DFT results

compound; space group; functional; GH [GPa]; VRH Young's modulus [GPa]; Hill-averaged Poisson ratio; longitudinal acoustic velocity (polycrystalline average) [km/s]; vt (polycrystal) [km/s]; Debye temperature from elastic wave velocities [K]
Y8IrZn2; C2/m; PET-OMat-S (machine-learned potential); 17.61; 47.42; 0.346; 3.576; 1.733; 194.2